{"compound": "Ca2NdIn", "space_group": "No. 225", "method": "r²SCAN", "magnetization M [μB per atom]": 1.24}
{"compound": "Pb2TiTaO6", "space_group": "No. 123", "system": "in the unit cell of Ba2TiTaO6", "method": "GGA-PBEsol", "magnetization M [μB per atom]": 0.04}
{"compound": "PtFe", "space_group": "No. 221", "system": "in the unit cell of CoFe", "experiment": "unstrained PtFe (L1_0, P4/mmm): saturation moment per atom 1.7 μB (approximate value, magnetometry)", "method": "r²SCAN+rVV10", "magnetization M [μB per atom]": 1.68}
{"compound": "Co", "space_group": "Fm-3m", "experiment": "saturation moment per atom 1.7 μB (close-packed cubic)", "method": "r²SCAN", "magnetization M [μB per atom]": 1.86}
{"compound": "FePtNi2", "space_group": "No. 25", "method": "r²SCAN", "magnetization M [μB per atom]": 1.24}
{"compound": "TiNbO4", "space_group": "I-4m2", "system": "-1.2% biaxial strain in the (001) plane", "method": "rSCAN", "magnetization M [μB per atom]": 0.12}
{"compound": "Ta3Cr3C4", "space_group": "No. 156", "method": "GGA-PBE", "magnetization M [μB per atom]": 0.20}
{"compound": "CrN", "space_group": "No. 139", "system": "-4.5% equibiaxial strain in (001)", "method": "LDA", "magnetization M [μB per atom]": 0.00}
{"compound": "Co3Pd3In2Sn2", "space_group": "No. 25", "system": "in the unit cell of Co3Pd3In2Bi2", "method": "revPBE", "magnetization M [μB per atom]": 0.33}
{"compound": "La2FeAlO6", "space_group": "P4/mmm", "method": "r²SCAN", "magnetization M [μB per atom]": 0.47}
{"compound": "ZrVIrSi2", "space_group": "No. 119", "method": "GGA-PBEsol", "magnetization M [μB per atom]": 0.43}
{"compound": "PdFe2", "space_group": "No. 12", "method": "GGA-PBE", "remark": "not the ground state", "magnetization M [μB per atom]": 0.00}
{"compound": "hcp Tm", "system": "-3% equibiaxial strain in (0001)", "experiment": "unstrained Tm (P63/mmc): saturation moment per atom 7.14 μB", "method": "GGA-PBE", "magnetization M [μB per atom]": 1.15}
{"compound": "CaFeTaO5", "space_group": "No. 15", "method": "PBE+U", "magnetization M [μB per atom]": 0.00}
{"compound": "WV3Se6Te2", "space_group": "No. 156", "system": "in the unit cell of WMo3Se6Te2", "method": "GGA-PBEsol", "magnetization M [μB per atom]": 0.18}
{"compound": "La4Mn3FeSi4", "space_group": "No. 25", "method": "PW91", "magnetization M [μB per atom]": 0.46}